Computed values

- MoVTe4 (space group P-6m2), -4.5% uniaxial strain along [1-100], other dimensions held: optB88-vdW net spin moment 0.16 μB/atom